SiC [P6₃mc], nitrogen on the silicon sublattice at the Si core of a basal 30° Shockley partial, 4H polytype, Burgers vector 1/3⟨1-100⟩, line along ⟨11-20⟩, glide plane (0001), core structure: glide set, with its core atoms paired along the line, one defect per 12.3 Å of line
functional: dielectric-dependent r2SCAN hybrid on r2SCAN geometries
remark: the same calculation in r2SCAN missed its lab check in Si
Eb to the dislocation (Eb > 0 attractive), EF at midgap, q_core = 0, q_bulk = +1: 3.34 eV

diffusion of subsurface N toward the stepped Ir(211) surface, initial state: most stable site 2.15–4.3 Å deep, final state: most stable subsurface site down to 2.15 Å, moving atom: the most weakly adsorbed of 4 N per cell (5.5 nm⁻²), others remain adsorbed
functional: r2SCAN+rVV10 + harmonic transition-state theory on rescaled rev-vdW-DF2 geometries and vibrations
remark: not checked against measurements
common logarithm of the first-order rate constant (s⁻¹) at 200 °C: -5.5
common logarithm of the first-order rate constant (s⁻¹) at 300 °C: -2.3
common logarithm of the first-order rate constant (s⁻¹) at 400 °C: 0.0

amorphous SiO₂ terminated with 2.1 OSiMe3 and 2.1 OH per nm², O atom (in C4H13HfO4; bonded to C and Hf; one of 3 alike) of reacted Hf(OMe)4 (turned into C4H13HfO4 (with H from the slab, on O)), areal coverage of 0.69 per square nanometer
functional: HSE06 ΔSCF on r2SCAN+rVV10 geometries
remark: its lab check passed, but had no case like this; one small patch, and a learned potential made the glass; the surface is metastable, as it has a lower form; other products may be lower
O 1s core-level binding energy (CLBE, from the surface's pre-adsorption vacuum level, aligned to one measured peak): 535.65 eV
O 1s relative binding energy (substrate line set to zero): -1.89 eV

bare Rh(111), surface Rh atom (bonded to H and 9 Rh, and to C of the adsorbate; 0.2 Å above the adsorbate-free surface's top heavy atom) beside the adsorbed product of the step OMe* → H2C=O* + H* (earlier: OMe is adsorbed alone), coverage 1.01 per nm²
functional: PBEsol ΔSCF on r2SCAN+rVV10 geometries
remark: the product may have lower forms
Rh 3d5/2 core-level binding energy relative to EF (calibrated against one experimental peak): 307.02 eV
Rh 3d5/2 relative binding energy (substrate line set to zero): -0.19 eV

the reaction Ru(CH2CHCHCH2)(PhEt)* → Ru(CH2CHCHCH)(PhEt)* + H* on Ru(0001) precovered with 7.5 H per nm², 1.59 nm² cell, PhEt: ethylbenzene
functional: harmonic transition-state theory on optB88-vdW//rev-vdW-DF2
remark: the same calculation in rev-vdW-DF2 missed its lab check on clean surfaces' barriers; a bond is so stretched that an adsorbate may be little more than its pieces; the barrier may be far too high, as the path may not begin at the reactant's lowest pose; may be too fast, as any rise to the separated fragments isn't counted
base-10 logarithm of the forward reaction rate constant in s⁻¹ at 200 °C: 4.5
base-10 logarithm of the forward reaction rate constant in s⁻¹ at 300 °C: 5.9
base-10 logarithm of the forward reaction rate constant in s⁻¹ at 400 °C: 6.8

diamond (C), Mg_C-Si_C, charge +1, spin 1/2, about Cs symmetry, nucleus: C with 3 C at 1.47 to 1.62 Å and 1 Mg at 1.85 Å, with the most spin
functional: r2SCAN on HSE06 geometries
remark: probably depends on the cell's size
Voronoi spin population of the atom: 0.199 electrons

gaseous Rh(CH3O)F5
functional: ωB97X-D3(BJ)
remark: spin-contaminated; a ground state's spin is unsure
permanent dipole moment: 6.31 D

interstitial O near the interface of HfO2 on Ge(001), 5.9 Å into the amorphous HfO2 from interface 1, the upper (001) face of Ge against HfO2, bonded to 3 Hf + 1 O at charge 0, bonded to 3 Hf at charge -2
functional: HSE
remark: one site in one model; shallow levels aren't counted; includes a wider rearrangement of the stack; the defect moves or rebonds away from this site; its depth differs with its charge
q for all EF within the Ge band gap: -2 e

YF3(010) with one added YF3 unit, reaction Y* + 3 F* + 2 CH4(g) → YF(CH3)2(g) + 2 HF(g) at the added Y atom (originally bonded to 6 F), 1.66 nm² cell
functional: RPBE//r2SCAN+rVV10
remark: r2SCAN+rVV10 missed its lab check on which materials etch
overall ΔE per removed atom: 7.25 eV

single Pb adatom on one-layer MoTe₂
functional: transition-state theory on rev-vdW-DF2
remark: the same calculation in r2SCAN+rVV10 missed its lab check on barriers; the prefactor is assumed, and may be tenfold off
hopping rate per path in the easiest direction at 25 °C: 1.9e+11 s⁻¹

rhombohedral Bi2Se3 [R-3m], I on Se's site, on the 6c site with 3 Bi neighbours at a mean 2.85 Å
functional: DD-RSH-CAM
distance between I and its nearest neighbor Bi in the +1 charge state: 3.18 Å
displacement of I from the lattice site in charge state +1: 0.22 Å

polar orthorhombic HfO₂ [Pca2₁], N_O-Si_Hf, charge +1, at a 3-fold site of O, C1 symmetry, local vibrational mode: the highest of 3, shared by the defect's N and Si
functional: PBEsol at r2SCAN's lattice
remark: its lab check passed, but had no case like this
vibrational frequency in the harmonic approximation: 897 cm-1

amorphous phase of In-Ga-Zn-O with 2:1:1 cation stoichiometry, O atom (bonded to 3 In and 1 Zn; 2.43 Å from the defect) at an O vacancy holding one H (charge -1; as H on metal; the missing O was bonded to 1 In, 1 Ga and 1 Zn; nearest metals Ga at 1.5 Å, In at 1.8 Å, Zn at 2.1 Å, In at 3.6 Å and In at 3.6 Å)
functional: r²SCAN
remark: such values missed their lab check; a learned potential made the glass; it may ionize in a larger cell; metals trap two of the electrons, and in HSE06 such forms are almost never as stable as charge +1; the sign means little, as η is near 1
oxygen-17 quadrupolar coupling C_Q: -3.28 MHz
ηQ: 0.91

amorphous phase of In-Ga-Zn-O with 1:1:4 cation stoichiometry, Zn atom (bonded to 4 O; 3.40 Å from the defect) at an O vacancy holding one H (charge +1; as H on metal; the missing O was bonded to 2 Ga and 2 Zn; nearest metals Ga at 1.8 Å, Ga at 1.9 Å, Zn at 2.5 Å, Zn at 2.7 Å and Zn at 3.3 Å)
functional: r²SCAN
remark: such values missed their lab check; a learned potential made the glass; includes a lasting rearrangement of the glass
C_Q(⁶⁷Zn): 13.7 MHz
ηQ: 0.53

baddeleyite (ZrO₂), F_O-Y_Zr, charge +1, spin 1/2, on the O site with 3 Zr at a mean 2.09 Å, about C1 symmetry, nucleus: F with 2 Zr at 2.13 to 2.29 Å and 1 Y at 2.23 Å, part of the defect, 2.82 Å from the atom with the most spin
functional: r2SCAN on HSE06 geometries
Voronoi spin population of the atom: 0.002 electrons

amorphous Al₂O₃ capped with amorphous HfO₂, O vacancy with added H (charge +1; 0.5 Å into the amorphous HfO2 from the interface; nearest its centre are H at 0.0 Å, Hf at 1.9 Å and O at 2.7 Å) in a stack
functional: PBEsol on HSE06 geometries
remark: atoms' shifts narrowly missed their lab check; one small model of the interface; includes a wider rearrangement of the stack; atoms move off their sites
initial-state Al 2p binding energy shift due to the defect, for a single atom 2.8 Å from the defect centre: 0.10 eV
initial-state O 1s core-level shift (CLS) in binding energy due to the defect for a single atom at 3.0 Å from its centre (lower in value of 2 inequivalent sites there): -0.27 eV
defect-induced chemical shift of the oxygen 1s binding energy (initial state, one atom, higher-valued of 2 environments at 3.0 Å from the defect centre): 0.51 eV
initial-state Hf 4f binding energy shift due to the defect, for a single atom 3.0 Å from the defect centre: 0.31 eV
initial-state Al 2p binding energy shift due to the defect, for a single atom 3.1 Å from the defect centre: 0.18 eV
initial-state O 1s binding energy shift due to the defect, for a single atom 3.1 Å from the defect centre: 0.46 eV